Compound	Space group	Case	Method	Remark	Result
MoSi2	I4/mmm	randomly placed B atoms on Si sites, 5.8 per 100 lattice sites, or 9% of the Si sites	PBEsol	-	RMS atomic displacement from lattice sites 0.07 Å; largest principal strain against the perfect crystal at equal volume (in any cell, uncertain by up to 2 points) 0.7 %
cubic Ir	Fm-3m	carbon atoms inserted at random interstitial positions, c = 2.9/100 per lattice site	PBEsol	-	RMS atomic displacement from lattice sites 0.05 Å; largest principal strain against the perfect crystal at equal volume (in any cell, uncertain by up to 2 points) 0.1 %; mean coordination number (CN) of an interstitial with Ir atoms 6
orthorhombic NiSi (nickel silicide)	Pnma	random substitution of silicon by carbon, 6.2 defects per 100 lattice sites, i.e. 12% of the Si sublattice	PBEsol	-	RMS atomic displacement from lattice sites 0.20 Å; largest principal strain against the perfect crystal at equal volume (in any cell, uncertain by up to 2 points) 1.9 %
cubic Al$_{3}$Sc intermetallic	Pm-3m	hydrogen atoms inserted at random interstitial positions, 5.8 per 100 host sites, initial site from a DFT search	PBEsol	the interstitials may not be on their most stable site	RMS atomic displacement from lattice sites 0.06 Å; largest principal strain against the perfect crystal at equal volume (in any cell, uncertain by up to 2 points) 0.1 %; mean coordination number (CN) of an interstitial with Al atoms 2.1; mean coordination number (CN) of an interstitial with Sc atoms 2
trigonal Ni$_{2}$Al$_{3}$ intermetallic	P-3m1	random substitution of aluminum by nickel, 12.0 defects per 100 lattice sites, i.e. 20% of the Al sublattice	PBEsol	-	RMS atomic displacement from lattice sites 0.12 Å; largest principal strain against the perfect crystal at equal volume (in any cell, uncertain by up to 2 points) 0.4 %
Ta	Im-3m	randomly placed interstitial N atoms, 3.0 per 100 lattice sites	PBEsol	-	RMS atomic displacement from lattice sites 0.12 Å; largest principal strain against the perfect crystal at equal volume (in any cell, uncertain by up to 2 points) 0.8 %; mean coordination number (CN) of an interstitial with Ta atoms 6
trigonal Pd$_{2}$Al$_{3}$ intermetallic	P-3m1	random substitution of aluminum by palladium, 6.0 defects per 100 lattice sites, i.e. 10% of the Al sublattice	PBEsol	-	RMS atomic displacement from lattice sites 0.16 Å; largest principal strain against the perfect crystal at equal volume (in any cell, uncertain by up to 2 points) 1.1 %